Simulation summary

V2MoCr (R-3m, rhombohedral); r²SCAN; interband ε2 (3 eV) 27; interband ε2 (5 eV) 12
NbCuSi (P4/nmm, tetragonal); r²SCAN; interband ε2 (3 eV) 20; interband ε2 (5 eV) 8.9